DFT results

With r2SCAN+rVV10, we obtain for AuCo4Na3O8 (Imm2, #44) (remark: doubtful: it includes the strain energy of another functional's geometry) an energy of mixing ΔE_mix (reference states: AuCoO2 and NaCoO2, both in space group P63/mmc) of 52.55 meV per atom.